{"compound": "amorphous GaZnO_x (Ga/Zn = 1/1)", "system": "O atom (neighbours Ga at 1.83 Å (which has 4 O), Zn at 1.93 Å (4 O), Zn at 1.97 Å (5 O)), non-defective cell, melt-quench realization 1, spectrum broadened by 1 eV, photon energies calibrated using the experimental ZnO peak", "method": "LAK with a full core hole on r2SCAN geometries", "remark": "not checked against measurements; a learned potential made the glass", "σ_peak (O K-edge absorption, 1st of 2 peaks) [Mb]": 1.26, "peak absorption cross section at the oxygen K edge (2nd peak out of 2) [Mb]": 0.86}